First-principles data

We ran r2SCAN+rVV10 on one NO molecule in amorphous silicon oxycarbide with 9% C and no H (modelled as Si42C10O64) (at one cell's lowest site, centred 3.12 Å from the nearest atom of the undisturbed glass, closest contact N to O 2.96 Å) (remark: not checked against measurements; the glass is a bond-switching model; the search can miss sites where the gas takes an electron or reacts) and found that its solution energy (from the free gas, negative if bound) is -0.35 eV and its zero-point correction to the solution energy is 0.03 eV.

We ran RPBE on r2SCAN geometries on an Au atom inserted into amorphous TiN (largest-void insertion with ionic relaxation, mean of the per-site values) (remark: not checked against measurements; a learned potential made the glass; the glass settled further at some sites) and found that its solution energy (against bulk Au) is 1.48 eV.

We ran r2SCAN+rVV10 on one H2 molecule in amorphous HfSiO4 (at one cell's lowest site, centred 2.63 Å from the nearest atom of the undisturbed glass, closest contact H to O 2.26 Å) (remark: not checked against measurements; a learned potential made the glass) and found that its solution energy (from the free gas, negative if bound) is -0.16 eV and its zero-point correction to the solution energy is 0.10 eV.

We ran RPBE on rescaled r2SCAN geometries on F trapped at a vacancy of Si in TaSi2 (space group P6222) (F next to 1 Si and 1 Ta, including the vacancy's formation, F taken from HF with release of H2, removed Si referred to the pure element) (remark: not checked against measurements) and found that its solution energy (without zero-point energy) is 3.24 eV and its solution energy (with zero-point energy from r2SCAN) is 3.18 eV.

We ran DFT (r2SCAN) on an isolated Ru atom dissolved in sp²-bonded a-BN (charge state -1, EF at midgap, averaged over the lowest-energy site of each cell) (remark: not checked against measurements; the glass is a bond-switching model; the glass settled further in some cells) and found that its solution energy (against bulk Ru) is 2.79 eV and its solution energy (against a free Ru atom) is -3.49 eV.

We ran DFT (r2SCAN) on an B atom inserted into amorphous WN (largest-void insertion with ionic relaxation, mean of the per-site values) (remark: not checked against measurements; a learned potential made the glass; the glass settled further at some sites) and found that its solution energy (against bulk B) is 0.08 eV.

When F trapped at a vacancy of W in WN (space group Pm-3m) (F next to 3 W, host N displaced off the lattice sites, including the vacancy's formation, F taken from HF with release of H2, removed W referred to the pure element) is calculated with r2SCAN+rVV10 on rescaled r2SCAN geometries (remark: not checked against measurements), the solution energy (without zero-point energy) is 2.47 eV and the solution energy (with zero-point energy from r2SCAN) is 2.42 eV.

When one NH3 molecule in a-SiO2 (lowest-energy interstitial site of one cell, centre 2.22 Å from the nearest pristine host atom, shortest contact with the host N···Si 2.02 Å) is calculated with r2SCAN on r2SCAN+rVV10 geometries (remark: not checked against measurements; a learned potential made the glass), the solution energy (from the free gas, negative if bound) is -0.41 eV.

We ran optB86b-vdW on r2SCAN geometries on Si_{i} in Ta2N (ditantalum nitride) (space group #162) (remark: not checked against measurements; it pushes an atom of N off its site) and found that its solution energy (against bulk Si) is 4.20 eV.

When an interstitial Mg atom in densified a-SiO2 (charge state +2, EF at midgap, averaged over the lowest-energy site of each cell) is calculated with DD-PBE0 on r2SCAN geometries (remark: not checked against measurements; the glass is a bond-switching model), the solution energy (against a free Mg atom) is -3.07 eV.

When Na_{Al} in Al3Sc (scandium trialuminide) (space group #221) (Δμi ≤ 0 and vacancy E_f ≥ 0 as the only bounds on the rich limits, no limits from other compounds) is calculated with PBEsol on r2SCAN geometries (remark: not checked against measurements), the solution energy (Al-rich, Na from bulk Na) is 1.77 eV and the solution energy (Sc-rich, Na from bulk Na) is 1.13 eV.

We ran PBEsol on r2SCAN geometries on an K atom inserted into amorphous Al2SiO5 (charge state +1, EF at midgap, averaged over the lowest-energy site of each cell) (remark: not checked against measurements; a learned potential made the glass) and found that its solution energy (against bulk K) is -2.26 eV and its solution energy (against a free K atom) is -3.19 eV.

When Al_{N} in Ta5N6 (space group #193) is calculated with RPBE on r2SCAN geometries (remark: not checked against measurements), the solution energy (against bulk Al and N2) is 2.55 eV.

When Ag_{Ni} in NiSi (nickel monosilicide) (space group #62) (Δμi ≤ 0 and vacancy E_f ≥ 0 as the only bounds on the rich limits, no limits from other compounds) is calculated with optB86b-vdW on r2SCAN geometries (remark: not checked against measurements), the solution energy (Ni-rich, Ag from bulk Ag) is 2.42 eV and the solution energy (Si-rich, Ag from bulk Ag) is 1.44 eV.

When Ta_{i} in Mo2N (dimolybdenum nitride) (space group #141) is calculated with RPBE on r2SCAN geometries (remark: not checked against measurements; the host's order may not be its lowest; the perfect host can distort, which makes this less sure; the ideal crystal is unstable in this method; the whole cell distorts, so it may depend on the cell's size; a lower, rearranged form of the interstitial may be missing; it pushes an atom of Mo off its site), the solution energy (against bulk Ta) is 5.40 eV.

We ran PBE0-D3(BJ) on r2SCAN+rVV10 geometries on one Ar atom in SiOCN glass (H atomic fraction 11%, model stoichiometry Si40O40N18C10H14) (lowest-energy interstitial site of one cell, centre 2.72 Å from the nearest pristine host atom, shortest contact with the host Ar···H 2.73 Å) (remark: not checked against measurements; the glass is a bond-switching model) and found that its solution energy (from the free gas, negative if bound) is -0.25 eV.

We ran PBEsol on rescaled r2SCAN geometries on F_{i} in Ti2N (dititanium nitride) (space group #136) (lowest-energy site, F coordinated by 6 Ti and 2 N, relative to gas-phase F2) (remark: not checked against measurements) and found that its solution energy (without zero-point energy) is -2.50 eV and its solution energy (with zero-point energy from r2SCAN) is -2.48 eV.

When an extra Ag atom in amorphous Ti42Si8N50 (relaxed from the largest voids, mean over sites) is calculated with DFT (r2SCAN) (remark: not checked against measurements; a learned potential made the glass; the glass settled further at some sites), the solution energy (against bulk Ag) is 0.99 eV.

We ran DFT (r2SCAN) on an extra Zn atom in amorphous SiOₓ with x = 1.75 (charge +1, Fermi level at mid-gap, mean over cells' lowest sites) (remark: not checked against measurements; the glass is a bond-switching model) and found that its solution energy (against bulk Zn) is 2.87 eV and its solution energy (against a free Zn atom) is 1.40 eV.

When the V_Zr–H complex in ZrN (zirconium nitride) (space group #225) (Zr vacancy creation plus H insertion beside 1 N, chemical potentials set by H2 gas and pure zirconium) is calculated with RPBE on rescaled r2SCAN geometries (remark: not checked against measurements), the solution energy (without zero-point energy) is 3.09 eV and the solution energy (with zero-point energy from r2SCAN) is 3.23 eV.

We ran r2SCAN+rVV10 on one H2 molecule in a-SiCN:H (39 at.% H, Si36N22C28H54) (most favorable site in one cell, center to nearest glass atom 2.61 Å before insertion, shortest contact after insertion 2.62 Å for H–H) (remark: not checked against measurements; the glass is a bond-switching model) and found that its solution energy (from the free gas, negative if bound) is -0.10 eV and its zero-point correction to the solution energy is 0.04 eV.

We ran optB86b-vdW on r2SCAN geometries on Ru_{O} in IrO2 (iridium oxide) (space group #136) (remark: not checked against measurements) and found that its solution energy (against bulk Ru and O2) is 6.64 eV.

When an added tin atom in amorphous SiOₓ at x = 1.5 (charge state 0, averaged over the lowest-energy site in each cell) is calculated with r2SCAN+rVV10 on r2SCAN geometries (remark: not checked against measurements; the glass is a bond-switching model), the solution energy (against bulk Sn) is 2.24 eV and the solution energy (against a free Sn atom) is -1.15 eV.

When one N2 molecule in a-Si4O5N2 (lowest-energy interstitial site of one cell, centre 2.83 Å from the nearest pristine host atom, shortest contact with the host N···O 2.75 Å) is calculated with r2SCAN+rVV10 (remark: not checked against measurements; a learned potential made the glass), the solution energy (from the free gas, negative if bound) is -0.10 eV and the zero-point correction to the solution energy is 0.04 eV.